crystal; symmetry; system; method; remark; result
orthorhombic CsAgCl2; -; Cl interstitial (Cl_i), in the growth regime where the defect forms most readily; r2SCAN+rVV10 with HSE06 band edges; further charges may be stable; "ΔE_f(q = 0) with the Fermi energy at the VBM 1.04 eV; ΔE_f(q = -1) with the Fermi energy at the VBM 2.77 eV"
monoclinic Mg2MnTe3; Cc, monoclinic; (010) facet, outermost layer MgMnTe2, subsurface Mg2Te2; r2SCAN+rVV10; -; "Te surface-atom displacement along the outward normal, referenced to the slab center 0.19 Å; Mg surface-atom displacement along the outward normal, referenced to the slab center -0.50 Å; Mn surface-atom displacement along the outward normal, referenced to the slab center -0.55 Å"
rhombohedral ScInSe2; R3m, rhombohedral; Sc interstitial (Sc_i), in the growth regime where the defect forms most readily; r2SCAN+rVV10 with HSE06 band edges; further charges may be stable; "ΔE_f(q = +3) with the Fermi energy at the VBM 2.61 eV; ΔE_f(q = +2) with the Fermi energy at the VBM 2.56 eV; ΔE_f(q = +1) with the Fermi energy at the VBM 2.02 eV; ΔE_f(q = 0) with the Fermi energy at the VBM 2.42 eV"
cubic CaTe2; Pa-3, cubic; As dopant on a Te site (As_Te); r2SCAN+rVV10 with HSE06 band edges; -; "unpaired electron count at charge +3 0.00; unpaired electron count at charge +1 0.00; unpaired electron count at charge 0 1; unpaired electron count at charge -1 0.00"